1. trigonal Sn₃SeS₅ (P3m1), +0.75% isotropic strain within the (0001) plane: r2SCAN+D3(BJ) frequency of the lowest Γ-point optical mode (negative values denote imaginary frequencies) 21.67 1/cm
2. TiGeO4 (Cmmm), on the lattice of HfGeO4: r2SCAN meta-GGA frequency of the lowest Γ-point optical mode (negative values denote imaginary frequencies) -92.78 1/cm
3. rhombohedral Ga₅N₃As₂ (R3m), pressurized to 2.5 GPa: r2SCAN meta-GGA frequency of the lowest Γ-point optical mode (negative values denote imaginary frequencies) 48.40 1/cm
4. hexagonal SrPd₂In (P6₃/mmc): r2SCAN meta-GGA frequency of the lowest Γ-point optical mode (negative values denote imaginary frequencies) 37.10 1/cm